Crystal & Space group & System & Functional & net spin moment [μB per atom] \\
\hline
Fe₃CoNi₈ & P2/m & under biaxial strain of +3% in the (010) plane & DFT-r2SCAN & 1.36 \\
Co₂Ag₃Cu & P2/m & - & DFT-PBE & 0.56 \\